Simulation summary

Au2SiTe3 (#36) by r²SCAN+rVV10 -> bulk modulus 59 GPa
TlBiO2 (Cm) by HSE -> calculated band gap 1.1 eV
Ga4NiCu9Li2S16 (#121) by r²SCAN -> formation energy -0.6 eV/atom
BiTlRh2Zr2Li2 (#122) by r²SCAN -> magnetic moment 0.0 μB/atom
Nd3CaTe4 (#166) by r²SCAN, for the best-conducting or the mean polarisation -> energy of the lowest plasmon for the best-conducting or the mean polarisation 1.94 eV
V4PbO12 (#60) by r²SCAN -> formation energy -2.1 eV/atom
ordered Mg0.25Zn0.75S (#215) by r²SCAN+rVV10 -> formation energy -1.1 eV/atom
HfSrO3 (#62) by r²SCAN -> electronic permittivity 4.08, lowest optical vibration at Γ 88 cm⁻¹, highest vibration at Γ, with the longitudinal shift 814 cm⁻¹, mean frequency of the polar vibrations 169 cm⁻¹
Mg2Zn5Al2Br4Cl2O14H14F4 (#2) by an independent-particle absorption spectrum (r²SCAN+rVV10, shifted to HSE06's gap) -> calculated height of the onset of absorption above the band gap 0.23 eV, birefringence at 589 nm 0.620
ScZrTiB6 (P6mm), spin-orbit: if heavy by r²SCAN -> phonon-limited resistivity at 300 K along the best direction in r2SCAN, with any correction for spin-orbit coupling 7.62 μΩ cm, ratio of the highest to the lowest resistivity by direction in r2SCAN, with any correction for spin-orbit coupling 1.80, phonon-limited resistivity at 77 K by Ziman's formula in r2SCAN, with any correction for spin-orbit coupling 0.26 μΩ cm, rise of the phonon-limited resistivity with temperature at 300 K in r2SCAN, with any correction for spin-orbit coupling 0.545 % per K, Drude lifetime of the electrons at 300 K in r2SCAN, with any correction for spin-orbit coupling 29.7 fs, plasma energy in r2SCAN, with any correction for spin-orbit coupling 4.29 eV
AlBe2Si3O5N3 (#6) by r²SCAN -> shear modulus 100 GPa, Young's modulus 256 GPa
MoVKO6 (#8) by r²SCAN+rVV10 -> volume 13 Å³/atom
monoclinic fergusonite NbLuO4 by r²SCAN -> formation energy -3.4 eV/atom
Fe4Ni3Cu (I4/mmm) by GGA-PBEsol -> phonon-limited resistivity at 300 K along the best direction 3.24 μΩ cm, mean spin polarisation of a current that phonons alone scatter 85 %, size of the mean spin polarisation of a current that phonons alone scatter 85 %, largest spin polarisation along any direction of a current that phonons alone scatter 85 %
Sn2ZnTe (#160) by HSE -> magnetic moment 0.0 μB/atom
CsAlC2N4 (#122) by r²SCAN -> magnetic moment 0.0 μB/atom
BiKO3 (#63) by HSE -> volume 15 Å³/atom
In4Sc4N (#123) by r²SCAN -> density 6.07 g/cm³, energy above competing phases 29 meV/atom, cohesive energy 4.25 eV/atom, states at Fermi level 0.30 per eV per atom
Co3TiO8 (Immm) by r²SCAN -> largest atomic moment 0.63 μB, magnetisation 0.32 T, size of the spin polarisation at Fermi level 100 %, lead of parallel spins over the best other order 27 meV per magnetic atom
W7Bi8S14 (#143) by r²SCAN+rVV10 -> density 7.84 g/cm³, energy above competing phases 46 meV/atom, cohesive energy 4.83 eV/atom
Sn2PtPdZr2 (#115) by r²SCAN -> formation energy -1.0 eV/atom
AlMn2PN4 (#82) by HSE -> calculated least direct gap 3.78 eV
half-Heusler MgLiP by HSE -> calculated least direct gap 3.29 eV
VTiMnO4 (#91) by r²SCAN+U with independent particles and r²SCAN+U's gap, where absorption reaches 1 per μm -> photon energy at which absorption reaches 1 per μm 1.11 eV
Si8Sb6As8Te9 (#149) by HSE -> calculated least direct gap 0.87 eV
ordered W0.5Mo0.5S2 (#166) by r²SCAN+rVV10 -> density 6.20 g/cm³, energy above competing phases 4 meV/atom, cohesive energy 5.40 eV/atom
(311) Laves phase Bi2K surface by r²SCAN -> work function 3.3 eV
AgSi2As3 (#44) by HSE06+D3 -> formation energy 0.0 eV/atom
TiLi2O3 (#167) by HSE (remark: without LO-TO splitting) -> highest zone-center phonon 769 cm-1
Be24Mg6Se25S5 (#6) by r²SCAN+rVV10 -> bulk modulus 80 GPa
TlMgAs (#129) by HSE -> calculated least direct gap 1.00 eV
Al4Si3O12 (I4122), (105) surface by r²SCAN (remark: may be polar) -> surface energy 1.4 J/m2